Calculations on interstitial Mn in wurtzite GaN [P63mc] with r²SCAN with HSE06 band edges (remark: a lower state may be missing; less sure for a partly filled d or f shell; a charge may not be stable; an unsure finite-size correction; the host's gap may be too narrow) yield an ε(3+/2+) − E_v of 0.15 eV and an E_c − ε(3+/2+) of 3.06 eV.